DFT (r2SCAN) predicts that La1 Ni1 Si1 [I4_1md, #109] has an interband contribution to ε_2 at 0.5 eV of 70, an interband contribution to ε_2 at 0.75 eV of 46, an interband contribution to ε_2 at 1 eV of 45, an interband contribution to ε_2 at 1.25 eV of 26, an interband contribution to ε_2 at 1.5 eV of 17 and an interband contribution to ε_2 at 2 eV of 16.

DFT (r2SCAN) predicts that LaSc2S3 [P-3m1] has an interband contribution to ε_2 at 3 eV of 1.6 and an interband contribution to ε_2 at 5 eV of 5.9.